Calculated properties

With r2SCAN, we obtain for Ag5Pd6S (space group Immm, orthorhombic) a resistivity times mean free path along worst axis of 24.4 ×10⁻¹⁶ Ω m².
With r2SCAN, we obtain for Nb2ZrCa3N6 (space group C2/m, monoclinic) a resistivity times mean free path along worst axis of 21.7 ×10⁻¹⁶ Ω m².
Calculations on Ga2CoSc3 (space group Pnma, orthorhombic) with r2SCAN yield a resistivity times mean free path along worst axis of 60.7 ×10⁻¹⁶ Ω m².
With r2SCAN, we obtain for Pt3CaAs (space group P4/nmm, tetragonal) a resistivity times mean free path along worst axis of 18.2 ×10⁻¹⁶ Ω m².
With r2SCAN, we obtain for Pt2V4CN (space group P-3m1, trigonal) a resistivity times mean free path along worst axis of 24.5 ×10⁻¹⁶ Ω m².
Calculations on Pt6IrNi (space group I4/mmm, tetragonal) with r2SCAN yield a resistivity times mean free path along worst axis of 9.74 ×10⁻¹⁶ Ω m² and a spin polarisation of current of -7 %.
Calculations on Ga2AuAg2 (space group C2/c, monoclinic) with r2SCAN yield a resistivity times mean free path along worst axis of 20.8 ×10⁻¹⁶ Ω m².
With r2SCAN, we obtain for GaCu (space group Pnma, orthorhombic) a resistivity times mean free path along worst axis of 16.4 ×10⁻¹⁶ Ω m².